According to GGA-PBEsol, V₂CrC₂ [Cmc2₁] has a calculated Eg of 0.00 eV.